| Compound | Space group | Functional | Remark | Magnetization M [Bohr magnetons per atom] |
|---|---|---|---|---|
| V2Se | P4/nmm | r2SCAN+rVV10 | the magnetic order is undecided | 0.00 |
| Ag2CoGe2Te5 | Cm | r²SCAN | - | 0.00 |
| Ag4Cu5O10 | P-1 | r²SCAN | - | 0.00 |
| IrPtSnSiSb | P1 | r2SCAN+rVV10 | - | 0.00 |
| Be2(BO3)(NO3) | P1 | r2SCAN+rVV10 | - | 0.00 |
| Rb3OI | Pm-3m | r²SCAN | - | 0.00 |
| Fe5AsN4 | Pmm2 | r2SCAN+rVV10 | - | 0.00 |
| monoclinic TaTe2 | C2/m | r2SCAN+rVV10 | - | 0.00 |
| TaPd2Ge3 | Pmc21 | r²SCAN | - | 0.00 |
| La2CuSiN4 | P1 | r²SCAN | - | 0.00 |
| Bi2Cu2O5 | C2/m | r2SCAN+rVV10 | - | 0.00 |
| CeClF | P42/mmc | r2SCAN+U | - | 0.00 |
| NaCuMnGeO4 | I-4 | r2SCAN+U | - | 0.00 |
| Ba3IrO5 | C2/c | r2SCAN+rVV10 | the magnetic order is undecided | 0.04 |
| Li2BeGeO4 | Pc | r2SCAN+rVV10 | - | 0.00 |
| Nb3Mn2FeSi3 | Amm2 | r2SCAN+rVV10 | the magnetic order is undecided | 0.28 |